Simulation summary

CsRb5Te3 in Pnma
functional: HSEsol
computed band gap with SOC: 2.16 eV
formation energy with respect to competing phases: 39 meV/atom